Simulation summary

Task: estimate the rev-vdW-DF2//r²SCAN+rVV10 result for the reaction Hf(NMe2)4 → Hf(NMe2)3* + NMe2* (Hf(NMe2)4 = tetrakis(dimethylamido)hafnium) at a full inhibitor layer of CF3COOH (bound by CF3COOH → C2O2F3* + ½ H2; 6.1 per nm²) on bare Cu(111) surface (1.48 nm² cell) (remark: not checked against measurements; a lower path may exist; from a constrained structure, not a true saddle; the inhibitors move aside, over an unknown barrier).
Answer: transition-state energy relative to the separated reactants 4.19 eV

Q: What does optB88-vdW//r²SCAN+rVV10 give for the reaction HfCp(NMe2)3 → C11H22HfN3* + H* (by C-H scission; HfCp(NMe2)3 = (cyclopentadienyl)tris(dimethylamido)hafnium) at a full inhibitor layer of N,N-dimethylaniline (bound by PhNMe2 → C8H10N* + ½ H2; 2.0 per nm²) on bare W(110) surface (1.48 nm² cell) (remark: not checked against measurements)?
A: The transition-state energy relative to the separated reactants is 0.65 eV, the energy barrier with respect to the adsorbed state is 1.75 eV and the change in transition-state energy on inhibition, inhibited minus uninhibited, most favourable site on each surface is 3.17 eV.

Q: What does r²SCAN+rVV10 give for the reaction O-H* + Ru(dmpd)2 → O-Ru(dmpd)* + Hdmpd (Ru(dmpd)2 = bis(2,4-dimethylpentadienyl)ruthenium) at a full inhibitor layer of acetic acid (bound by AcOH + OH* → C2H3O2* + H2O; 3.4 per nm²), less one molecule per cell, on amorphous SiO2 with 4.1×10¹⁴ OH/cm² (1.45 nm² cell) (remark: not checked against measurements; a lower path may exist; a spectator ligand has slipped on or left its metal; an unconfirmed saddle; one patch of a glass that a learned potential made; the slab has a lower form)?
A: The transition-state energy relative to the separated reactants is 1.30 eV, the energy barrier with respect to the adsorbed state is 2.08 eV and the change in transition-state energy on inhibition, inhibited minus uninhibited, most favourable site on each surface is 1.20 eV.

Task: estimate the optB88-vdW//r²SCAN+rVV10 result for the reaction O-H* + Ru(cymene)(chd) → O-Ru(chd)(cymene·H)* (Ru(cymene)(chd) = (1,3-cyclohexadiene)(p-cymene)ruthenium) on amorphous Al2O3 with 7.2×10¹⁴ OH/cm² (1.11 nm² cell) (remark: r2SCAN+rVV10 missed its lab check on barriers; a lower path may exist; an approximate top, which may be no true saddle; crowded by its periodic images; one patch of a glass that a learned potential made; the slab has a lower form).
Answer: transition-state energy relative to the separated reactants 0.42 eV

Task: estimate the r²SCAN on r²SCAN+rVV10 geometries result for the reaction Si-C + H2 → Si-H + H-C of one molecule with one Si-C bond in hydrogenated amorphous silicon carbide (SiC:H) with 42% H (modelled as Si40C44H60) (lowest found in a search over such bonds) (remark: barely checked against measurements; the glass is a bond-switching model; probably about 0.2 eV too low, to judge by coupled cluster on molecules).
Answer: energy of the transition state with respect to the separated reactants (free molecule and glass) 1.99 eV

Q: What does rev-vdW-DF2//r²SCAN+rVV10 give for the reaction [C2H2N3]* + HfCl4 → Cl* + [C2H2N3]HfCl3 at a full inhibitor layer of 1,2,4-triazole (bound by triazole + NH2* → C2H2N3* + NH3; 3.4 per nm²) on amorphous Si3N4, surface groups: 4.3 NH2/nm² + 4.3 NH/nm² (1.16 nm² cell) (remark: not checked against measurements; its edge-sharing tetrahedra may be unusually reactive; one patch of a glass that a learned potential made; the slab has a lower form)?
A: The transition-state energy relative to the separated reactants is 0.75 eV, the energy barrier with respect to the adsorbed state is 2.11 eV, the reaction energy from the separated reactants to the adsorbed products is -0.54 eV and the reaction energy from the separated reactants to the separated products is 0.18 eV.

Q: What does optB88-vdW//r²SCAN+rVV10 give for the reaction [C5H7O2]* + Ru(tmm)(CO)3 → [C5H7O2]Ru(tmm)(CO)2* + CO (Ru(tmm)(CO)3 = tricarbonyl(trimethylenemethane)ruthenium) at a full inhibitor layer of acetylacetone (enol) (bound by Hacac + OH* → C5H7O2* + H2O; 3.3 per nm²), less one molecule per cell, on amorphous HfO2 with 6.7×10¹⁴ OH/cm² (1.19 nm² cell) (remark: not checked against measurements; an unconfirmed saddle; one patch of a glass that a learned potential made)?
A: The transition-state energy relative to the separated reactants is 1.41 eV and the energy barrier with respect to the adsorbed state is 2.07 eV.

Task: estimate the r²SCAN+rVV10 result for the reaction [C2H3O2]* + MoCl5 → Cl* + [C2H3O2]MoCl4* at a full inhibitor layer of acetic acid (bound by AcOH + OH* → C2H3O2* + H2O; 4.1 per nm²), less one molecule per cell, on amorphous TiO2 with 4.1 OH per nm² (1.46 nm² cell) (remark: not checked against measurements; an unconfirmed saddle; one patch of a glass that a learned potential made; other bonds change too).
Answer: transition-state energy relative to the separated reactants -0.10 eV and energy barrier with respect to the adsorbed state 1.12 eV

Task: estimate the r²SCAN+rVV10 result for the reaction MoCl5 → MoCl4* + Cl* at a full inhibitor layer of acetic acid (bound by AcOH → C2H3O2* + ½ H2; 5.6 per nm²) on TiN (100), bare (1.78 nm² cell) (remark: not checked against measurements; from a constrained structure, not a true saddle).
Answer: transition-state energy relative to the separated reactants 0.26 eV and change in transition-state energy on inhibition, inhibited minus uninhibited, most favourable site on each surface 5.89 eV

Q: What does HSE06-D3(BJ)//r²SCAN+rVV10 give for the reaction O-H* + AlMe2(OiPr) → O-AlMe(OiPr)* + CH4 (AlMe2(OiPr) = isopropoxodimethylaluminium) on model native oxide of Cu: Cu2O(100), bridging OH coverage 5.6 per nm² (1.43 nm² cell) (remark: r2SCAN+rVV10 missed its lab check on barriers)?
A: The transition-state energy relative to the separated reactants is -1.21 eV.

Task: estimate the optB88-vdW//r²SCAN+rVV10 result for the reaction HfI4 → HfI3* + I* on bare cubic TaN(100), distorted (1.54 nm² cell) (remark: r2SCAN+rVV10 missed its lab check on barriers; a structure isn't fully relaxed; its electronic state is in doubt; the ideal slab's distortion is peculiar to this cell).
Answer: transition-state energy relative to the separated reactants -3.40 eV

Task: estimate the PBE0-D3(BJ) on r²SCAN+rVV10 geometries result for the reaction Si-O + HCl → Si-Cl + H-O of one molecule with one Si-O bond in organosilicate glass (SiCOH) with CH3/Si = 1 (Si22C22O33H66 model) (at one 1.61 Å bond picked as typical, with the attacked Si bonded to 3 O and 1 C, and the leaving O to 2 Si at an angle of 149° to the bond) (remark: barely checked against measurements; the glass is a bond-switching model; probably about 0.2 eV too low, to judge by coupled cluster on molecules).
Answer: energy of the transition state with respect to the separated reactants (free molecule and glass) 1.30 eV and activation energy E_a from the lowest-energy pre-reaction state at the bond 1.78 eV

Task: estimate the ωB97M-V//r²SCAN+rVV10 result for the reaction Si-H* + HfCl4 → Si-Cl* + HfHCl3 at a full inhibitor layer of butylphosphonic acid (bound by BuPO3H2 + H* → PC4H10O3* + H2; 5.1 per nm²), less one molecule per cell, on Si(100)-(2×1), with one H on each dimer atom (1.18 nm² cell) (remark: not checked against measurements).
Answer: transition-state energy relative to the separated reactants 0.38 eV, energy barrier with respect to the adsorbed state 1.80 eV, change in transition-state energy on inhibition, inhibited minus uninhibited, most favourable site on each surface -0.31 eV, reaction energy from the separated reactants to the adsorbed products -0.02 eV and reaction energy from the separated reactants to the separated products 1.11 eV

Q: What does rev-vdW-DF2//r²SCAN+rVV10 give for the reaction [C2H5O]* + MoO2Cl2 → Cl* + [C2H5O]MoO2Cl at a full inhibitor layer of ethanol (bound by EtOH → C2H5O* + H*; 5.1 per nm²) on clean C54-TiSi2(001) (1.57 nm² cell) (remark: not checked against measurements; from a constrained structure, not a true saddle; the slab has a lower form; the top may be a constrained point on the way into the layer)?
A: The transition-state energy relative to the separated reactants is 0.05 eV and the energy barrier with respect to the adsorbed state is 0.59 eV.

Task: estimate the optB88-vdW//r²SCAN+rVV10 result for the reaction Ru(tmm)(CO)3 → C7H5O3Ru* + H* (by C-H scission; Ru(tmm)(CO)3 = tricarbonyl(trimethylenemethane)ruthenium) at a full inhibitor layer of acetic acid (bound by AcOH → C2H3O* + O* + ½ H2; 3.9 per nm²) on bare Mo(110) surface (1.54 nm² cell) (remark: not checked against measurements; an unconfirmed saddle; the inhibitors move aside, over an unknown barrier).
Answer: transition-state energy relative to the separated reactants 0.28 eV, energy barrier with respect to the adsorbed state 0.91 eV and change in transition-state energy on inhibition, inhibited minus uninhibited, most favourable site on each surface 4.57 eV

Task: estimate the r²SCAN+rVV10 result for the reaction [C6H6N]* + MoO2Cl2 → Cl* + [C6H6N]MoO2Cl at a full inhibitor layer of aniline (bound by aniline + OH* → C6H6N* + H2O; 4.3 per nm²) on amorphous InGaZnO4 with 6.9×10¹⁴ OH/cm² (1.16 nm² cell) (remark: not checked against measurements; from a constrained structure, not a true saddle; one patch of a glass that a learned potential made; the slab has a lower form).
Answer: transition-state energy relative to the separated reactants 0.05 eV and energy barrier with respect to the adsorbed state 0.68 eV